Relaxed structures from a DFT study of an O vacancy near the interface of Al2SiO5 on GaN(0001)

They can include metastable forms and reference structures, such as a clean host or a free molecule. Learned potentials proposed many of the starting structures, and made any amorphous part.

A periodic cell (Al30Ga75H4N75O75Si15), relaxed in HSE06:
274
Lattice="11.4785 0 0 -0.4415 11.47 0 0.5053 -0.5656 23.5528" pbc="T T T"
N 3.607 0.888 0.04
N 0.483 1.639 0.033
N 10.278 7.832 0.032
N 7.253 8.652 0.006
N 1.017 10.121 0.044
N 2.719 3.925 0.069
N 8.085 5.545 0.074
N 9.399 10.869 0.126
Ga 8.455 0.709 0.546
Ga 5.41 1.429 0.533
Ga 7.569 3.722 0.546
Ga 10.69 2.978 0.628
Ga 4.533 4.469 0.562
Ga 1.436 5.256 0.63
Ga 9.895 5.992 0.594
Ga 6.742 6.85 0.616
Ga 3.683 7.504 0.557
Ga 0.584 8.316 0.629
Ga 5.856 9.85 0.578
Ga 2.838 10.518 0.602
Ga 2.25 2.156 0.681
Ga 8.957 9.076 0.717
Ga -0.306 11.373 0.727
N 8.48 0.681 2.516
N 5.407 1.434 2.5
N 7.596 3.738 2.512
N 4.528 4.484 2.533
N 3.636 7.544 2.536
N 5.859 9.873 2.546
N 2.305 2.18 2.607
N 10.701 2.968 2.583
N 1.447 5.281 2.575
N 9.839 6.033 2.558
N 6.742 6.819 2.568
N 0.574 8.321 2.568
N 8.959 9.094 2.634
N 2.775 10.603 2.562
N -0.326 11.372 2.642
Ga 6.726 0.177 3.192
Ga 3.651 0.913 3.205
Ga 0.541 1.697 3.25
Ga 8.921 2.468 3.171
Ga 5.843 3.219 3.172
Ga 2.768 3.984 3.187
Ga 11.155 4.757 3.199
Ga 8.059 5.524 3.169
Ga 4.968 6.275 3.163
Ga 1.896 7.052 3.22
Ga 10.287 7.81 3.22
Ga 7.17 8.597 3.211
Ga 4.097 9.328 3.185
Ga 1.018 10.103 3.232
Ga 9.368 10.893 3.227
N 6.728 0.188 5.147
N 8.932 2.473 5.127
N 5.841 3.234 5.127
N 2.757 3.992 5.144
N 11.155 4.765 5.147
N 8.055 5.532 5.129
N 4.957 6.293 5.123
N 4.083 9.355 5.147
N 3.642 0.936 5.162
N 0.551 1.704 5.195
N 1.881 7.069 5.164
N 10.279 7.84 5.167
N 7.165 8.605 5.158
N 1.001 10.127 5.178
N 9.376 10.902 5.169
Ga 11.585 -0.082 5.824
Ga 8.492 0.701 5.794
Ga 5.401 1.46 5.79
Ga 2.323 2.218 5.815
Ga 10.695 2.984 5.781
Ga 7.607 3.743 5.76
Ga 4.518 4.516 5.769
Ga 1.446 5.278 5.778
Ga 9.829 6.046 5.757
Ga 6.717 6.811 5.757
Ga 3.651 7.573 5.793
Ga 0.57 8.349 5.815
Ga 8.934 9.113 5.785
Ga 5.838 9.876 5.799
Ga 2.766 10.624 5.821
N 8.498 0.711 7.742
N 5.392 1.478 7.738
N 10.7 2.992 7.731
N 7.604 3.746 7.713
N 4.505 4.528 7.72
N 1.448 5.296 7.723
N 9.837 6.063 7.698
N 6.705 6.824 7.705
N 3.644 7.586 7.741
N 8.93 9.129 7.732
N 11.573 -0.074 7.785
N 2.317 2.226 7.786
N 0.578 8.381 7.764
N 5.831 9.894 7.753
N 2.757 10.636 7.784
Ga 11.165 4.78 8.325
Ga 8.052 5.553 8.272
Ga 10.275 7.863 8.324
Ga 6.729 0.218 8.368
Ga 3.651 0.94 8.417
Ga 0.532 1.716 8.388
Ga 8.941 2.49 8.379
Ga 5.824 3.269 8.36
Ga 2.753 4.033 8.4
Ga 4.945 6.301 8.383
Ga 1.886 7.076 8.389
Ga 7.162 8.606 8.355
Ga 4.076 9.351 8.433
Ga 9.353 10.901 8.422
Ga 0.997 10.164 8.462
N 8.066 5.575 10.189
N 10.294 7.879 10.249
N 6.727 0.26 10.303
N 0.516 1.724 10.35
N 8.952 2.517 10.347
N 5.81 3.301 10.309
N 11.175 4.792 10.262
N 4.931 6.288 10.337
N 1.874 7.087 10.328
N 7.153 8.603 10.295
N 3.656 0.94 10.389
N 2.732 4.05 10.376
N 4.079 9.332 10.392
N 9.309 10.914 10.396
N 0.982 10.216 10.467
Ga 9.838 6.094 10.74
Ga 7.6 3.829 10.827
Ga 6.716 6.808 10.841
Ga 5.416 1.506 10.949
Ga 2.302 2.235 10.877
Ga 0.558 8.374 10.918
Ga 5.856 9.911 10.921
Ga 11.485 -0.025 11.046
Ga 8.452 0.752 11.024
Ga 10.716 3.052 10.951
Ga 4.495 4.545 11.046
Ga 1.403 5.337 11.002
Ga 8.918 9.072 10.994
Ga 3.628 7.549 11.083
Ga 2.811 10.618 11.127
H 9.083 8.857 12.502
O 9.806 5.843 12.557
O 6.816 6.412 12.621
O 6.107 10.325 12.637
O 2.278 2.099 12.731
O 7.587 3.883 12.677
O 0.852 8.326 12.73
O 5.491 1.878 12.81
O 11.168 3.228 12.811
O 11.073 0.417 12.909
O 8.363 1.117 12.943
O 4.16 4.202 12.938
O 1.101 5.527 12.913
O 3.55 7.08 12.853
O 3.245 10.415 12.914
Al 7.129 2.341 13.449
Al 8.257 5.49 13.382
Al 0.634 1.837 13.466
Al 10.979 4.893 13.512
Al 3.887 2.281 13.608
Al 2.178 6.664 13.789
Al 9.54 0.181 13.985
Al 6.358 7.047 14.219
Si 0.535 8.928 14.177
Si 6.461 10.088 14.156
O 8.153 10.088 14.195
Si 2.827 10.843 14.397
O 9.324 4.42 14.451
Si 4.277 4.797 14.47
O 8.137 6.994 14.525
O 1.244 10.352 14.477
O 3.566 0.917 14.641
O 5.957 8.64 14.643
O 10.508 8.834 14.637
O 5.572 5.625 14.86
O 1.361 7.726 15.033
Al 8.829 8.57 14.99
O 0.876 1.762 15.116
O 7.035 2.776 15.097
O 2.975 5.574 15.143
O 6.379 -0.248 15.162
O 4.069 3.296 15.161
O 11.207 5.589 15.363
O 9.845 0.608 15.609
Si 9.831 4.797 15.925
O 3.429 10.276 15.878
Al 0.405 6.93 16.322
Al 0.956 0.843 16.528
Si 6.7 2.56 16.607
O 8.423 8.918 16.616
Al 5.023 11.048 16.64
Al 3.553 2.432 16.746
O 8.946 5.802 16.742
O 10.233 3.519 16.783
O 5.35 1.647 16.911
O 1.822 3.595 17.004
O 0.613 10.602 17.038
Al 2.823 5.09 17.053
O 2.632 0.984 17.209
Al 9.641 1.172 17.207
O 11.083 8.083 17.304
O 7.894 1.782 17.395
Al 2.486 10.65 17.445
O 6.672 4.029 17.461
O 1.514 6.252 17.478
O 6.203 9.952 17.614
O 11.352 1.531 17.739
Al 0.25 3.27 17.7
O 4.036 3.85 17.824
Al 7.76 5.503 17.918
O 3.843 6.583 17.871
O 6.612 6.849 17.922
Si 7.665 9.164 17.974
Si 0.165 9.376 18.032
O 1.826 9.053 18.32
O 4.035 10.822 18.259
Al 2.357 7.37 18.601
O 9.142 0.204 18.666
Si 5.224 6.86 18.729
Al 5.47 3.873 18.828
Al 7.708 1.419 19.177
O 11.263 4.022 19.231
Al 5.306 10.085 19.247
O 8.679 5.041 19.328
O 10.776 9.887 19.253
O 4.839 8.28 19.449
O 9.059 2.465 19.736
O 6.361 2.613 19.698
O 5.397 5.472 19.653
O 6.808 0.007 19.778
Si 9.736 3.954 19.786
Al 9.49 10.797 19.941
O 2.056 6.932 20.197
O 10.565 0.63 21.133
O 9.402 7.604 21.216
O 5.475 10.008 21.191
O 8.161 10.142 21.176
O 1.738 -0.43 21.256
O 1.375 2.523 21.302
O 4.569 2.676 21.287
O 6.429 7.448 21.326
Si 7.182 -0.384 21.439
O 10.114 3.685 21.402
O 2.284 4.712 21.353
O 11.484 5.925 21.389
O 3.006 9.057 21.398
O 7.591 1.396 21.473
Si 6.224 2.783 21.48
O 6.755 4.315 21.505
O 4.153 6.626 21.536
O 0.33 8.579 21.463
Al 9.404 1.981 21.564
Al 0.41 4.208 21.575
Al 5.785 5.795 21.575
Si 2.553 6.311 21.574
Al 4.679 8.429 21.552
Al 0.787 0.918 21.708
Al 7.911 8.292 21.669
Al 2.995 3.165 21.787
Si 10.85 7.315 21.813
Si 1.572 9.565 21.822
H 4.063 0.304 22.574
H 8.565 4.962 22.609
H 9.934 10.278 22.665
N 7.206 -0.412 23.316
N 6.31 2.61 23.374
N 2.341 6.494 23.376
N 9.44 1.915 23.474
N 11.714 4.153 23.53
N 5.532 5.676 23.537
N 4.654 8.694 23.524

A periodic cell (Al30Ga75H4N75O76Si15), relaxed in r2SCAN:
275
Lattice="11.4785 0 0 -0.4415 11.47 0 0.5053 -0.5656 23.5528" pbc="T T T"
N 3.585 0.947 0.05
N 1.006 10.157 0.034
N 0.468 1.688 0.055
N 2.705 3.989 0.084
N 8.08 5.58 0.082
N 10.293 7.867 0.052
N 7.246 8.675 0.062
N 9.387 10.902 0.089
Ga 8.434 0.731 0.525
Ga 5.384 1.496 0.545
Ga 7.567 3.754 0.542
Ga 3.671 7.569 0.522
Ga 10.669 3.021 0.632
Ga 4.521 4.537 0.577
Ga 1.423 5.317 0.624
Ga 9.885 6.031 0.603
Ga 6.722 6.881 0.622
Ga 0.593 8.353 0.637
Ga 5.85 9.896 0.573
Ga 2.827 10.572 0.589
Ga 2.243 2.215 0.691
Ga 8.956 9.107 0.727
Ga -0.323 11.401 0.713
N 8.469 0.703 2.507
N 5.39 1.466 2.517
N 7.593 3.755 2.514
N 4.514 4.514 2.549
N 3.621 7.576 2.524
N 2.289 2.211 2.618
N 10.681 2.994 2.587
N 1.428 5.31 2.578
N 9.828 6.055 2.568
N 6.73 6.833 2.581
N 0.566 8.345 2.578
N 8.955 9.117 2.648
N 5.844 9.899 2.551
N 2.758 10.633 2.559
N -0.344 11.395 2.635
Ga 6.712 0.202 3.189
Ga 3.636 0.94 3.207
Ga 0.522 1.719 3.247
Ga 8.905 2.483 3.182
Ga 5.832 3.248 3.178
Ga 2.752 4.015 3.193
Ga 11.141 4.78 3.209
Ga 8.048 5.542 3.176
Ga 4.952 6.306 3.163
Ga 1.888 7.077 3.224
Ga 10.279 7.828 3.229
Ga 7.159 8.615 3.207
Ga 4.081 9.354 3.179
Ga 1.004 10.127 3.231
Ga 9.353 10.915 3.232
N 8.916 2.475 5.146
N 5.83 3.242 5.14
N 8.046 5.532 5.14
N 4.945 6.297 5.126
N 4.066 9.358 5.148
N 6.715 0.195 5.152
N 3.625 0.943 5.169
N 0.531 1.708 5.198
N 2.741 4.001 5.155
N 11.139 4.768 5.162
N 1.866 7.069 5.175
N 10.267 7.835 5.18
N 7.155 8.603 5.165
N 0.981 10.129 5.184
N 9.359 10.905 5.183
Ga 11.569 -0.078 5.83
Ga 8.474 0.7 5.81
Ga 5.388 1.465 5.792
Ga 2.303 2.223 5.811
Ga 10.681 2.988 5.794
Ga 7.593 3.751 5.78
Ga 4.505 4.522 5.779
Ga 1.426 5.279 5.795
Ga 9.812 6.044 5.78
Ga 6.705 6.805 5.763
Ga 3.641 7.571 5.789
Ga 0.553 8.347 5.825
Ga 8.925 9.108 5.793
Ga 5.825 9.876 5.789
Ga 2.748 10.627 5.816
N 5.377 1.463 7.749
N 7.591 3.742 7.741
N 4.493 4.515 7.737
N 1.423 5.273 7.748
N 9.816 6.041 7.731
N 6.693 6.792 7.715
N 3.639 7.555 7.734
N 8.927 9.098 7.748
N 5.817 9.871 7.746
N 11.555 -0.088 7.8
N 8.477 0.692 7.772
N 2.292 2.212 7.783
N 10.683 2.982 7.75
N 0.561 8.355 7.783
N 2.734 10.62 7.782
Ga 8.037 5.544 8.332
Ga 7.148 8.572 8.342
Ga 6.697 0.188 8.374
Ga 3.624 0.929 8.404
Ga 0.514 1.704 8.4
Ga 8.924 2.482 8.387
Ga 5.811 3.254 8.377
Ga 2.743 4.008 8.404
Ga 11.139 4.766 8.369
Ga 4.939 6.283 8.414
Ga 1.887 7.054 8.387
Ga 10.265 7.825 8.367
Ga 4.056 9.321 8.403
Ga 9.338 10.869 8.428
Ga 0.975 10.139 8.461
N 6.679 0.199 10.332
N 5.8 3.263 10.33
N 11.148 4.76 10.327
N 8.05 5.559 10.27
N 1.896 7.042 10.321
N 10.294 7.814 10.31
N 7.135 8.555 10.267
N 4.047 9.286 10.345
N 3.615 0.919 10.372
N 0.49 1.698 10.369
N 8.93 2.495 10.358
N 2.731 4.002 10.38
N 4.93 6.258 10.378
N 9.291 10.858 10.415
N 0.956 10.165 10.481
Ga 5.366 1.471 10.949
Ga 2.275 2.205 10.91
Ga 7.58 3.802 10.875
Ga 9.813 6.046 10.879
Ga 6.696 6.796 10.937
Ga 0.578 8.31 10.928
Ga 5.82 9.842 10.869
Ga 11.473 -0.061 11.047
Ga 8.423 0.719 10.96
Ga 10.688 3.009 10.994
Ga 1.42 5.297 10.97
Ga 8.883 9.012 10.996
Ga 4.487 4.51 11.075
Ga 3.631 7.526 11.125
Ga 2.795 10.586 11.06
H 8.918 8.631 12.473
O 7.538 3.852 12.727
O 9.761 5.697 12.735
O 6.784 6.476 12.75
O 1.004 8.121 12.724
O 5.972 9.759 12.652
O 8.251 1.046 12.843
O 5.413 1.791 12.814
O 2.222 2.075 12.776
O 3.339 10.429 12.801
O 11.054 0.4 12.894
O 11.077 3.167 12.906
O 4.165 4.174 12.945
O 1.181 5.437 12.877
O 3.587 7.098 12.919
Al 7.055 2.279 13.431
Al 0.596 1.788 13.541
Al 11.12 4.846 13.508
Al 8.147 5.46 13.542
Al 3.836 2.183 13.672
Al 2.152 6.657 13.785
Al 9.486 0.199 13.854
O 8.128 10.099 14.029
Si 0.552 8.798 14.122
Si 6.469 10.05 14.102
O 10.483 8.856 14.318
O 1.287 10.215 14.302
Si 2.854 10.723 14.289
Al 6.298 7.097 14.39
Si 4.255 4.754 14.482
O 3.455 0.792 14.658
O 8.078 7.084 14.669
Al 8.878 8.638 14.844
O 8.741 4.518 14.914
O 5.52 5.623 14.906
O 5.962 8.731 15.039
O 6.376 -0.288 15.094
O 6.989 2.476 15.088
O 2.933 5.529 15.13
O 1.148 7.55 15.066
O 0.801 1.771 15.214
O 4.019 3.243 15.166
O 11.191 5.259 15.289
O 9.723 0.803 15.405
O 3.496 10.006 15.671
Si 9.762 4.766 16.066
Al 0.126 6.767 16.445
O 8.844 9.292 16.399
Al 5.301 10.148 16.376
Al 1.142 0.87 16.587
Si 6.667 2.531 16.618
O 0.831 10.604 16.787
Al 3.678 2.485 16.883
O 10.122 3.371 16.873
Al 9.531 1.378 16.963
Al 2.786 5.093 17.002
O 9.719 6.109 17.013
O 5.301 1.829 17.089
O 1.798 3.526 17.079
O 2.766 0.982 17.317
O 6.781 3.99 17.307
Al 2.748 10.643 17.25
O 11.215 8.194 17.355
O 7.839 1.654 17.456
O 1.487 6.225 17.457
O 6.642 9.849 17.669
Al 11.711 3.248 17.754
O 4.045 4.044 17.789
O 3.93 6.726 17.765
O 6.739 6.846 17.799
Si 8.283 9.647 17.815
O 11.323 1.394 17.878
Si 0.455 9.471 17.911
O 4.37 10.568 17.91
O 9.386 -0.284 18.219
O 2.073 9.103 18.172
Al 8.463 6.712 18.29
Al 2.422 7.379 18.501
Al 5.634 4.105 18.614
Si 5.358 6.942 18.609
O 8.607 8.419 18.814
Al 10.765 0.143 19.245
Al 7.482 1.664 19.236
O 11.257 4.045 19.227
Al 5.538 10.101 19.16
O 11.304 10.231 19.152
O 8.806 5.3 19.35
O 5.031 8.349 19.398
O 9.046 2.516 19.591
O 5.455 5.603 19.601
O 7.059 0.021 19.706
O 6.242 2.808 19.698
Si 9.706 4.061 19.751
O 2.064 6.978 20.104
O 10.693 0.881 20.893
O 5.357 10.19 21.09
O 1.756 -0.357 21.299
O 1.4 2.595 21.302
O 2.319 4.768 21.326
O 9.362 7.479 21.31
O 8.017 10.058 21.331
Si 7.189 -0.396 21.443
O 7.541 1.554 21.406
O 4.562 2.579 21.398
O 10.067 3.747 21.358
O 11.556 5.979 21.389
O 6.416 7.544 21.368
O 0.277 8.639 21.441
O 2.964 9.069 21.357
Al 9.383 2.049 21.517
Si 6.187 2.867 21.521
O 6.725 4.397 21.529
Al 5.768 5.888 21.525
Si 2.542 6.383 21.512
O 4.141 6.714 21.496
Al 4.679 8.524 21.487
Al 0.417 4.253 21.57
Al 7.928 8.325 21.718
Al 0.837 1.005 21.751
Al 3.024 3.229 21.795
Si 10.851 7.34 21.833
Si 1.545 9.603 21.806
H 4.06 0.384 22.581
H 8.558 5.018 22.615
H 9.887 10.273 22.621
N 7.162 -0.328 23.326
N 2.335 6.546 23.349
N 9.44 1.931 23.423
N 6.305 2.681 23.411
N 11.697 4.19 23.517
N 5.51 5.735 23.526
N 4.647 8.769 23.486
